First-principles data

rev-vdW-DF2 predicts that Ta(CO)3 adsorbed on the Si-terminated TaSi2(10-12) surface has a sum of net atomic Bader charges over the adsorbate of 0.24 e, a work function change upon adsorption at one adsorbate per 1.53 nm² of 0.19 eV and a largest harmonic frequency of the adsorbed species of 1978 cm⁻¹.
r2SCAN+rVV10 gives (3-aminopropyl)triethoxysilane adsorbed on amorphous SiO2 with 4.1 F per nm² (molecular adsorption, coverage 0.69 nm⁻²) (remark: one small patch, and a learned potential made the glass; the surface is metastable, as it has a lower form) an adsorbate charge state from Bader charge analysis (net charge, electron gain negative) of 0.10 e and a vacuum energy level shift on adsorption of -0.94 eV.
r2SCAN+rVV10 predicts that O3 adsorbed on the bare a-InGaZnO4 surface (a = amorphous) (molecular adsorption, coverage 0.86 nm⁻²) (remark: the gap nearly closes, so it's sensitive to the cell and method; one small patch, and a learned potential made the glass) has an adsorbate charge state from Bader charge analysis (net charge, electron gain negative) of -0.49 e, a vacuum energy level shift on adsorption of 0.03 eV and an absolute net spin population of the adsorbate from Hirshfeld analysis of 0.57 Bohr magnetons.
rev-vdW-DF2 predicts that CH3C(O)O adsorbed on Ru(0001) has a sum of net atomic Bader charges over the adsorbate of -0.56 e, a work function change upon adsorption at one adsorbate per 1.02 nm² of -0.63 eV and a largest harmonic frequency of the adsorbed species of 3073 cm⁻¹.
r2SCAN+rVV10 gives propene adsorbed on bare Cu(111) (coverage 1.14 per nm², intact) an adsorbate charge state from Bader charge analysis (net charge, electron gain negative) of -0.01 e and a work function shift upon adsorption of -0.89 eV.
rev-vdW-DF2 gives cyclo[CCCH2CH2CCHCH2CH]* on Ir(111) a sum of net atomic Bader charges over the adsorbate of -0.48 e, a work function change upon adsorption at one adsorbate per 1.03 nm² of -1.16 eV and a largest harmonic frequency of the adsorbed species of 3000 cm⁻¹.
rev-vdW-DF2 predicts that CCHCO adsorbed on Mo(110) has a sum of net atomic Bader charges over the adsorbate of -1.86 e, a work function change upon adsorption at one adsorbate per 1.12 nm² of 0.01 eV and a largest harmonic frequency of the adsorbed species of 3002 cm⁻¹.
rev-vdW-DF2 gives CH2N adsorbed on NiAl(110) exposing both Al and Ni atoms a sum of net atomic Bader charges over the adsorbate of -1.22 e, a work function change upon adsorption at one adsorbate per 0.94 nm² of -0.38 eV and a largest harmonic frequency of the adsorbed species of 3064 cm⁻¹.